Calculated properties

[PBE] bixbyite Ga2O3: formation energy = -1.8 eV per atom; vs experiment: Ga2O3 (C2/m): formation enthalpy -1089 kJ/mol (298.15 K)
[PBE] Si4GeC3 in P3m1, #156: formation energy = 0.0 eV per atom
[PET-OMat-S (machine-learned potential)] GeCSi10 in Cm, #8: formation energy = 0.1 eV per atom
[PBEsol] α-GeSe, sheet, 1-layer-thick film (remark: doubtful: it includes the strain energy of another functional's geometry): formation energy = -0.2 eV per atom
[r2SCAN] titanium molybdenum tungsten silicide (Ti2MoWSi8) in C222, #21 (remark: doubtful: it includes the strain energy of another functional's geometry): formation energy = -0.4 eV per atom
[LDA] zirconium hafnium oxide (ZrHfO4) in Pmmn, #59: formation energy = -3.9 eV per atom
[SevenNet-0 (machine-learned potential)] C40 TaSi2: formation energy = -0.5 eV per atom; vs experiment: formation enthalpy -116.8 kJ/mol
[r2SCAN] Hf2Zr2P4I3Cl, sheet (remark: doubtful: it includes the strain energy of another functional's geometry): formation energy = -1.1 eV per atom
[MACE-MPA-0 (machine-learned potential)] Hf3ZrO4S2Te2 in P1: formation energy = -2.3 eV per atom
[LDA] TiWN in Cm: formation energy = -1.2 eV per atom
[PBEsol] Mg4AlSb in R-3m: formation energy = -0.1 eV per atom
[PBEsol] BPS3O in P1, #1: formation energy = -0.7 eV per atom